DFT (r2SCAN) predicts that C2 Sn2 Ta1 Ti3 (P3m1) has a CIELAB lightness L* of 73, a CIELAB a* (+ red, − green) of 0.00, a CIELAB b* of -2 and a chroma (C*ab) of 2. DFT (r2SCAN) predicts that Ag1 Pd7 Te2 (I4/mmm) has a CIELAB lightness L* of 82, a CIELAB a* (+ red, − green) of -2, a CIELAB b* of 3 and a chroma (C*ab) of 4. DFT (r2SCAN) gives B4 Mn1 Mo3 (Pmm2) a CIELAB lightness L* of 80, a CIELAB a* (+ red, − green) of -2, a CIELAB b* of 6 and a chroma (C*ab) of 6. DFT (r2SCAN) gives Ni3Ir2Ga3 (Cmmm) a CIELAB lightness L* of 82, a CIELAB a* (+ red, − green) of -1, a CIELAB b* of 9 and a chroma (C*ab) of 9. DFT (r2SCAN) predicts that La4Pt3Au (Pmm2) has a CIELAB lightness L* of 68, a CIELAB a* (+ red, − green) of 5, a CIELAB b* of -4 and a chroma (C*ab) of 7. DFT (r2SCAN) gives Pd5 Sn3 (Cmmm) a CIELAB lightness L* of 79, a CIELAB a* (+ red, − green) of -1, a CIELAB b* of 11 and a chroma (C*ab) of 11. DFT (r2SCAN) gives Co1 Cu1 Ga1 Ti1 (F-43m) a CIELAB lightness L* of 73, a CIELAB a* (+ red, − green) of 1, a CIELAB b* of 2 and a chroma (C*ab) of 2. DFT (r2SCAN) predicts that N1 Pd1 Ti3 (Cmcm) has a CIELAB lightness L* of 79, a CIELAB a* (+ red, − green) of 2, a CIELAB b* of 7 and a chroma (C*ab) of 7. DFT (r2SCAN) predicts that face-centered cubic Li has a CIELAB lightness L* of 99, a CIELAB a* (+ red, − green) of -1, a CIELAB b* of 2 and a chroma (C*ab) of 2. DFT (r2SCAN) predicts that Ba1 Mg1 Pt2 Zn1 (I-4m2) has a CIELAB lightness L* of 74, a CIELAB a* (+ red, − green) of 1, a CIELAB b* of 0.00 and a chroma (C*ab) of 1. DFT (r2SCAN) gives Mg6 Pd16 Si7 (Fm-3m) a CIELAB lightness L* of 82, a CIELAB a* (+ red, − green) of 1, a CIELAB b* of 10 and a chroma (C*ab) of 10. DFT (r2SCAN) predicts that Ag2Au4In3 (C2/m) has a CIELAB lightness L* of 90, a CIELAB a* (+ red, − green) of -1, a CIELAB b* of 1 and a chroma (C*ab) of 2. DFT (r2SCAN) gives As2 Ru1 Zr6 (P-62m) a CIELAB lightness L* of 78, a CIELAB a* (+ red, − green) of 1, a CIELAB b* of 3 and a chroma (C*ab) of 3. DFT (r2SCAN) gives Au1 Ca3 Sr1 (P21/m) a CIELAB lightness L* of 85, a CIELAB a* (+ red, − green) of 1, a CIELAB b* of 5 and a chroma (C*ab) of 5. DFT (r2SCAN) gives Au2 Bi1 Ca1 (Fm-3m) a CIELAB lightness L* of 82, a CIELAB a* (+ red, − green) of 6, a CIELAB b* of -1 and a chroma (C*ab) of 7. DFT (r2SCAN) predicts that Bi1 Ti1 Zr1 (Cmcm) has a CIELAB lightness L* of 76, a CIELAB a* (+ red, − green) of 0.00, a CIELAB b* of 2 and a chroma (C*ab) of 2.